Formula & Space group & System & Theory & Remark & Result \\
\hline
(101)-oriented α-cristobalite SiO2 with a single-silanol surface concentration of 4.9 × 10¹⁴ cm⁻² & - & Hf atom (in C11H13Hf; bonded to 11 C, and to O of the surface) of the adsorbed product of the step O-H* + HfCp2Me2 → O-Hf(C5H5)2Me* + CH4, coverage 0.61 per nm² & HSE06 ΔSCF on r2SCAN+rVV10 geometries & not checked against measurements; the product may have lower forms; less sure for a transition metal in a compound & core-level Hf 4f7/2 binding-energy shift (relative to Hf bonded to 12 C in gaseous HfCp2Me2) 0.57 eV \\
reactant complex of the gas-phase ligand exchange MoCp(CO)2(NO) + AlCl3 → MoCl(CO)2(NO) + AlCpCl2 & - & singlet & ωB97M-V//ωB97X-D3(BJ) & not checked against measurements & H − H(separated reactants) at 298 K -68.1 kJ mol⁻¹ \\
IGZO (InGaZnO4) & P2/m, no. 10 & Al–vacancy complex (Al_Ga–Vac_Ga), Ga and Zn ordered in rows, charge -2, spin 1/2, about Cs symmetry, nucleus: Zn with 5 O at 1.99 to 2.08 Å, 2.08 Å from the atom with the most spin, mean of 2 alike & DD-PBE0 on HSE06 geometries & the isotropic part lacks core polarization & isotropic part of the zinc-67 hyperfine coupling -9.59 MHz; ⁶⁷Zn anisotropic hyperfine constant b (A∥ = a + 2b) -0.46 MHz \\
c-silicon & - & Ge–N complex (Ge_Si–N_i), charge 0, Cs symmetry, local vibrational mode: the highest of 3 found about its light atoms & DFT-r2SCAN & further local modes may be missing & harmonic wavenumber 889 cm-1; harmonic mode frequency ω (64-site supercell, Brillouin zone sampled at one point) 901 cm-1; harmonic frequency ω with nitrogen-15 substituted for the defect's nitrogen-14 atom 866 cm-1; harmonic frequency with one ²⁸Si atom 1.73 Å from the defect's N replaced by ³⁰Si 885 cm-1 \\
dissociation of adsorbed CHNH into adsorbed CNH and H on Ru(10-15) & - & - & harmonic transition-state theory on rev-vdW-DF2 & this method missed its lab check on barriers & log₁₀ of the forward rate constant k_f (s⁻¹) at 200 °C 12.7; log₁₀ of the forward rate constant k_f (s⁻¹) at 300 °C 12.8; log₁₀ of the forward rate constant k_f (s⁻¹) at 400 °C 12.9; log10 of the reverse rate constant in s⁻¹ at 300 °C, per site at unit coverages 6.6 \\
non-crystalline HfO2 with 6.7 surface OH groups per square nanometer & - & reaction [C4H4N]* + Hf(NMe2)4 → NMe2* + [C4H4N]Hf(NMe2)3 (Hf(NMe2)4 = tetrakis(dimethylamido)hafnium) at a full inhibitor layer of pyrrole (bound by pyrrole + OH* → C4H4N* + H2O; 3.3 per nm²), less one molecule per cell,, 1.19 nm² cell, gas at 10 Pa & transition-state theory on r2SCAN+rVV10 & not checked against measurements; from a constrained structure, not a true saddle; one patch of a glass that a learned potential made; the products lie above the transition state; with estimated vibrations & log10 A (s⁻¹), reaction from the adsorbed state, 250 °C 7.5; log10 of the rate constant from the adsorbed state in s⁻¹ at 250 °C -0.1 \\